Within r2SCAN, Sn5La8Sb (space group I-4) is found to have a number of electrons in occupied 5p states per Sn atom of 3.0, an occupied Sn 5p band center relative to the Fermi level of -1.60 eV, a number of electrons in occupied 5s states per Sb atom of 1.5, an occupied Sb 5s band center relative to the Fermi level of -9.37 eV, a number of electrons in occupied 5p states per Sb atom of 3.7 and an occupied Sb 5p band center relative to the Fermi level of -2.63 eV. PaOCl2 (space group Pbam) was studied in r2SCAN, where its Pa spin moment magnitude (with SOC) equals 0.72 μ_B. Within r²SCAN+U, Ni2Mn3SbP6O24 (space group P1) is found to have a volume per atom of 12.1 Å³/atom. Sn4Rb2O7 (space group P-1) was studied in r2SCAN, where its number of electrons in occupied 4p states per Rb atom equals 6.0, its DOS-weighted average of E − E_VBM over occupied Rb 4p states equals -10.68 eV, its number of electrons in occupied 5s states per Sn atom equals 1.1, its DOS-weighted average of E − E_VBM over occupied Sn 5s states equals -5.49 eV, its number of electrons in occupied 5p states per Sn atom equals 1.1 and its DOS-weighted average of E − E_VBM over occupied Sn 5p states equals -3.77 eV. Within r2SCAN, Ag3BaAs2 (space group C2/m) is found to have an elastic stiffness constant C44 of 24.3 GPa, an elastic stiffness constant C55 of 32.4 GPa, an elastic stiffness constant C66 of 22.5 GPa, an elastic stiffness constant C15 of -12.6 GPa, an elastic stiffness constant C25 of 2.1 GPa and an elastic stiffness constant C35 of 1.4 GPa. Within r2SCAN, Ca2Pd3Si2 (space group C2/m) is found to have an absorptive part of the interband relative permittivity at 0.5 eV of 34, an absorptive part of the interband relative permittivity at 0.75 eV of 47, an absorptive part of the interband relative permittivity at 1 eV of 38, an absorptive part of the interband relative permittivity at 1.25 eV of 28, an absorptive part of the interband relative permittivity at 1.5 eV of 21 and an absorptive part of the interband relative permittivity at 2 eV of 10. AgPd4Ba2Ge3 (space group P-4m2) was studied in r2SCAN, where its formation energy per atom equals -0.60 eV per atom. Tl2Rb2S3 (space group C2/m) was studied in HSE06, where its computed minimum direct band gap equals 1.21 eV, its computed band gap in the presence of spin-orbit coupling equals 0.95 eV and its computed spin-orbit-corrected direct band-gap energy equals 1.21 eV. Within r2SCAN, Zn10YSr (space group Pmmm) is found to have a number of electrons in occupied 4d states per Y atom of 2.9, an occupied Y 4d band center relative to the Fermi level of -2.11 eV, a number of electrons in occupied 3d states per Zn atom of 10 and an occupied Zn 3d band center relative to the Fermi level of -7.65 eV. LiNaK2O2 (space group Ibam) was studied in r2SCAN, where its potassium electric field gradient (Vzz) equals 2.19 ×10²¹ V/m², its (Vxx − Vyy)/Vzz at the K site equals 0.85, its size of the K NMR quadrupolar coupling CQ equals 3.19 MHz, its K NQR frequency ν_NQR (highest line) equals 1.78 MHz, its sodium electric field gradient (Vzz) equals -1.56 ×10²¹ V/m² and its (Vxx − Vyy)/Vzz at the Na site equals 0.53. Ni7TiSb2As2 (space group I4/mmm) was studied in r2SCAN, where its computed bandgap energy equals 0.00 eV. La3MgPt (space group C2/m) was studied in r2SCAN, where its bulk modulus equals 36 GPa.